DFT results

A Zr substitutional on Al paired with a Mg substitutional on Al in sapphire (Al₂O₃) (lowest-energy structure taken separately for each charge) was studied in r²SCAN (remark: not checked against measurements), where its lowest eigenvalue of the elastic dipole tensor in charge state 0 (positive for lattice expansion) equals 19.9 eV, its intermediate eigenvalue of the elastic dipole tensor in charge state 0 (positive for lattice expansion) equals 23.6 eV and its highest principal component of the elastic dipole tensor, P_max (charge state 0, positive for expansion of the host) equals 25.8 eV.
A Zr substitutional on Al paired with an Y substitutional on Al in wurtzite AlN (lowest-energy structure taken separately for each charge) was studied in DD-r²SCAN (remark: not checked against measurements), where its lowest principal value of the elastic dipole tensor for q = -1, E_F = E_VBM (positive = expansive) equals 13.1 eV, its middle of the three eigenvalues of the elastic dipole P, charge state q = -1, Fermi level pinned at the VBM, P > 0 for expansion equals 42.3 eV and its maximum principal elastic dipole, charge -1, E_F − E_VBM = 0 (positive for expansion) equals 43.9 eV.
Within DD-r²SCAN, Ga on Si's site next to S on C's site in 4H-SiC [P63mc] (in its lowest form at each charge) (remark: not checked against measurements) is found to have a lowest principal value of the elastic dipole tensor for q = +1, E_F = E_VBM (positive = expansive) of 16.4 eV, a middle of the three eigenvalues of the elastic dipole P, charge state q = +1, Fermi level pinned at the VBM, P > 0 for expansion of 19.5 eV and a maximum principal elastic dipole, charge +1, E_F − E_VBM = 0 (positive for expansion) of 21.6 eV.
A W substitutional on Hf paired with a C substitutional on O in monoclinic HfO₂ (lowest-energy structure taken separately for each charge) was studied in HSE (remark: not checked against measurements), where its lowest eigenvalue of the elastic dipole tensor in charge state 0 (positive for lattice expansion) equals -3.1 eV, its intermediate eigenvalue of the elastic dipole tensor in charge state 0 (positive for lattice expansion) equals -2.3 eV and its highest principal component of the elastic dipole tensor, P_max (charge state 0, positive for expansion of the host) equals 2.2 eV.
Within r²SCAN, Cl at an interstitial site paired with substitutional Sb in diamond cubic Si (lowest-energy structure taken separately for each charge) is found to have a lowest eigenvalue of the elastic dipole tensor in charge state 0 (positive for lattice expansion) of 11.5 eV, an intermediate eigenvalue of the elastic dipole tensor in charge state 0 (positive for lattice expansion) of 12.7 eV and a highest principal component of the elastic dipole tensor, P_max (charge state 0, positive for expansion of the host) of 29.4 eV.
Cl on O's site next to Zn on Ga's site in beta-Ga2O3 [C2/m] (in its lowest form at each charge) was studied in HSEsol (remark: the supercell may bias an open shell's anisotropy; not checked against measurements), where its lowest principal value of the elastic dipole tensor for q = +1, E_F = E_VBM (positive = expansive) equals 12.6 eV, its middle of the three eigenvalues of the elastic dipole P, charge state q = +1, Fermi level pinned at the VBM, P > 0 for expansion equals 15.6 eV and its maximum principal elastic dipole, charge +1, E_F − E_VBM = 0 (positive for expansion) equals 16.6 eV.
Within HSE, a Ni substitutional on Zn in sphalerite (ZnS) (lowest-energy structure taken separately for each charge) (remark: not checked against measurements) is found to have a lowest principal value of the elastic dipole tensor for q = -1, E_F = E_VBM (positive = expansive) of -3.3 eV, a middle of the three eigenvalues of the elastic dipole P, charge state q = -1, Fermi level pinned at the VBM, P > 0 for expansion of -1.5 eV and a maximum principal elastic dipole, charge -1, E_F − E_VBM = 0 (positive for expansion) of -1.5 eV.
Within r²SCAN, an O-site vacancy paired with a S substitutional on O in hafnon (HfSiO₄) (lowest-energy state along the hop path) (remark: not checked against measurements) is found to have a lowest eigenvalue of the elastic dipole tensor in charge state 0 (positive for lattice expansion) of 1.2 eV, an intermediate eigenvalue of the elastic dipole tensor in charge state 0 (positive for lattice expansion) of 6.3 eV and a highest principal component of the elastic dipole tensor, P_max (charge state 0, positive for expansion of the host) of 24.1 eV.